Calculated properties

Compound; System; Method; Remark; Result
rutile TiO2 with 1 Y for Ti and 1 P for Ti in 16 formula units; lowest arrangement found, stress-free, space group P1, the ideal rutile cell's axes a ≤ b; DFT-LDA; "not checked against measurements; the rutile cell can't hold a distortion that may lower it; undoped rutile TiO2 comes out much too soft; includes local shifts around the defects"; "mean polar off-centring of titanium along the a axis 0.001 Å; polar displacement parallel to b averaged over titanium sites 0.019 Å; c component of the average Ti polar displacement 0.042 Å"
anatase polymorph of TiO2 with 1 Zn and 2 Sb incorporated substitutionally at Ti sites for every 16 formula units; lowest-energy configuration found, zero stress, space group C2, axes of the ideal anatase cell with a ≤ b; GGA-PBEsol; "not checked against measurements; includes local shifts around the defects"; "mean polar off-centring of titanium along the a axis 0.011 Å; polar displacement parallel to b averaged over titanium sites 0.011 Å; c component of the average Ti polar displacement 0.000 Å; polarization P from ionic displacements and formal charges 1.8 μC/cm²"
perovskite BaTiO3 with 2 N substituting for O and 1 O vacancy per 8 formula units; lowest-energy config. found, stress = 0, SG P1, pseudocubic a ≤ b ≤ c; r²SCAN+rVV10; "not checked against measurements; includes local shifts around the defects"; "mean polar off-centring of titanium along the a axis 0.019 Å; polar displacement parallel to b averaged over titanium sites 0.122 Å; c component of the average Ti polar displacement 0.098 Å"
perovskite BaTiO3 with 1 substitutional Mg_Ti and 1 V_O in 8 formula units; most stable configuration found, fully relaxed, monoclinic Cm, pseudocubic a ≤ b ≤ c; GGA-PBEsol; "not checked against measurements; includes local shifts around the defects"; "mean polar off-centring of titanium along the a axis 0.055 Å; polar displacement parallel to b averaged over titanium sites 0.055 Å; c component of the average Ti polar displacement 0.072 Å"
TiO2:Dy,H (rutile, 1 Dy_Ti + 1 H_i in 16 f.u.); lowest-energy arrangement identified, zero stress, space group P1, ideal rutile cell setting with a ≤ b; r²SCAN+rVV10; "not checked against measurements; the rutile cell can't hold a distortion that may lower it; undoped rutile TiO2 comes out much too soft; includes local shifts around the defects"; "mean polar off-centring of titanium along the a axis 0.017 Å; polar displacement parallel to b averaged over titanium sites 0.019 Å; c component of the average Ti polar displacement 0.026 Å"
TiO2:Nd,H (rutile, 1 Nd_Ti + 1 H_i in 16 f.u.); lowest-energy arrangement identified, zero stress, space group P1, ideal rutile cell setting with a ≤ b; GGA-PBEsol; "not checked against measurements; the rutile cell is partly reconstructed; the rutile cell can't hold a distortion that may lower it; undoped rutile TiO2 comes out much too soft; includes local shifts around the defects"; "mean polar off-centring of titanium along the a axis 0.009 Å; polar displacement parallel to b averaged over titanium sites 0.032 Å; c component of the average Ti polar displacement 0.046 Å"